With r²SCAN, we obtain for CNNbTa in P4/mmm a unit cell dimension a of 3.137 angstrom, a unit-cell parameter c of 4.448 angstrom, a ρ of 11.38 g/cm³, a mean nearest-neighbour (NN) spacing of 2.218 angstrom, a smallest first-neighbour distance of niobium of 2.218 angstrom and a longest Nb–X distance (X = first-shell neighbor) of 2.224 angstrom.